DFT results

According to r2SCAN, Bi_Si in SiSb4Te7 (P-3m1, No. 164) (1 out of 4) (remark: doubtful: it includes the strain energy of another functional's geometry) has a substitution energy E_sub of -0.35 eV.
At the PBEsol level, the (11-20) surface of BaPdZnAl (R3m) (4.4 Å film) shows a specific surface energy of 0.93 J m⁻².
At the r2SCAN+SOC level, the Ag2Ca3Ba2 (110) surface (C2/m, No. 12) (thickness t = 12.6 Å) shows a N(E) within ~0.2 eV of EF of 0.957 states/eV per atom.
At the HSE06 level, the LiAs (001) surface (P2_1/c, No. 14) (thickness t = 9.4 Å) shows a valence band maximum below the vacuum level of 4.32 eV.
According to WC, BiIr2AsS2 (P2_1, No. 4) has a theoretical band gap of 0.86 eV.
At the PBEsol level, YTaN2 (Pnma) shows a N(E) within ~0.4 eV of EF of 0.247 states/eV per atom, a VRH shear modulus G of 147.2 GPa, a Young's modulus E in the Hill approximation of 365.9 GPa, a ν_VRH of 0.243, a longitudinal acoustic velocity (polycrystalline average) of 6.556 km/s and a transverse elastic wave velocity in the polycrystal of 3.819 km/s.
According to r2SCAN, Ir3Cr (Pm-3m, No. 221) has a volume per atom of 13.8 Å^3/atom.
At the vdW-DF-C09 level, the Pt2FeW (100) surface (I4/mmm, No. 139) (thickness t = 3.8 Å) shows a work function Φ of 4.88 eV.
According to PBEsol, the GaTa4GeC2 (11-20) surface (P-6m2, No. 187) (thickness t = 4.7 Å) (remark: doubtful) has a N(E) within ~0.2 eV of EF of 0.394 states/eV per atom.
According to PBEsol, neutral Te_Cd in HgCd2Mg2Te5 (C2, No. 5) (vs. pure elements, 30 atoms/cell) has a formation enthalpy of 2.13 eV.
According to SCAN0, neutral Si_i in tugtupite (AlBeNa4Si4O12Cl) (46-atom supercell) has a theoretical ε(lowest unoccupied) − ε(highest occupied) of 3.705 eV, a net spin magnetization integrated over the cell of 2 Bohr magnetons and a max. atomic spin moment ms of 0.524 Bohr magnetons.
At the HSE06 level, Ga3In2AsSb4 (R3m, No. 160) shows a theoretical band gap of 0.21 eV.
At the r2SCAN level, Na substituting for Sr in SrY2O4 (Cmcm) (16.7% Na) shows a net spin magnetization integrated over the cell of 1 Bohr magnetons and a max. atomic spin moment ms of 0.108 Bohr magnetons.
According to PBEsol, In substituting for Hf (13-fold site) in Hf5Te4 (I4/m) (1 in 15) has a N(E) within ~0.4 eV of EF of 0.542 states/eV per atom.
At the PBEsol level, Pt_Si in low cristobalite (SiO2) (1 out of 8) (remark: doubtful: two programs disagree under PBEsol) shows a substitution energy E_sub of 9.67 eV.
According to r2SCAN, the (11-20) surface of AuAg3In (R3m) (8.9 Å film) has a work function Φ of 4.17 eV.
According to r2SCAN+SOC, Y5Al3C4 (P4/mbm) has a N(E) within ~0.4 eV of EF of 0.271 states/eV per atom.
According to PBEsol, the WTa5 (100) surface (Cmmm, No. 65) (thickness t = 13.8 Å) has a N(E) within ~0.2 eV of EF of 1.204 states/eV per atom.
According to vdW-DF2, GaSiO3 (P-31m, No. 162) has a theoretical band gap of 3.78 eV.
At the rev-vdW-DF2 level, neutral V_Zr in Zr3N (R-3c, No. 167) (in the nitrogen-rich limit, using a cell of 32 atoms) (remark: doubtful: it includes the strain energy of another functional's geometry) shows a formation enthalpy of 2.29 eV.
According to BEEF-vdW, CSi2Ge (Pmn2_1, No. 31) has a theoretical band gap of 0.00 eV.
At the HSE06 level, Ag substituting for Bi in rhombohedral Bi (R-3m) (1 in 32) (remark: doubtful) shows a substitution energy E_sub of 1.29 eV.
According to r2SCAN+SOC, the (010) surface of IrSi (P21/c) (6.8 Å film) has a N(E) within ~0.2 eV of EF of 0.311 states/eV per atom.
According to r2SCAN, Pb-site vanadium in PbSe2 (I4/mcm, No. 140) (25% V-doped) (remark: doubtful: the moment doesn't fit the electron count, so bands are partly filled on this k-mesh) has a net spin magnetization integrated over the cell of 2.752 Bohr magnetons and a max. atomic spin moment ms of 2.516 Bohr magnetons.
At the r2SCAN+D3(BJ)-ATM level, W_Cd in In2CdO4 (I4_1/amd, No. 141) (1 out of 4) (remark: doubtful: the moment doesn't fit the electron count, so bands are partly filled on this k-mesh) shows a net spin magnetization integrated over the cell of 2.107 Bohr magnetons and a max. atomic spin moment ms of 1.007 Bohr magnetons.
At the OFR2 level, SrIr2Si2 (P4/nmm) (remark: doubtful: it includes the strain energy of another functional's geometry) shows a ΔHf of -0.84 eV per atom.
At the r2SCAN+D3(BJ) level, Si substituting for Bi in Bi2Ge3O9 (P63/m) (1 in 4) shows a unit cell dimension a of 7.013 angstrom, an average nearest-neighbor distance at the 3-coordinate dopant site of 1.659 angstrom and a relative change in mean atomic volume of 0.348 %.
According to r2SCAN+rVV10, the Sn6Au3Ni2Co (100) surface (C2/m, No. 12) (thickness t = 6.3 Å) has a work function Φ of 4.64 eV.
According to LDA, Se_Ge in chalcopyrite-type ZnGeP2 (25% Se-doped) has a theoretical ε(lowest unoccupied) − ε(highest occupied) of 0.000 eV.
At the r2SCAN+rVV10 level, the RuMnNbTi (110) surface (P4mm, No. 99) (thickness t = 6.4 Å) (remark: doubtful) shows a work function Φ of 4.48 eV.
At the LDA level, the Zr3C (11-20) surface (R-3m, No. 166) (thickness t = 4.9 Å) (remark: doubtful: it includes the strain energy of another functional's geometry) shows a specific surface energy of 2.28 J m⁻².
At the MS-PBEl level, a neutral Si vacancy (site 2 of 2) in Zr2NiSi3 (Fmmm) (24-atom cell) shows a N(E) within ~0.4 eV of EF of 0.432 states/eV per atom.